Computed values

Mg₃ZnSe₃Te (Pmm2), fixed Cd₃ZnSe₃Te cell
functional: DFT-HSE06
calculated smallest direct gap: 2.448 eV

GeSi₅ (P2/c), +1% (001) biaxial strain
functional: MS2
volume: 20.7 Å³/atom

C6N4 (Pm-3m)
functional: r2SCAN+D4
remark: doubtful: it includes the strain energy of another functional's geometry
formation energy: 0.29 eV/atom

Sr₂GeO₂S₂ (C2/m)
functional: mBJ
calculated smallest direct gap: 3.467 eV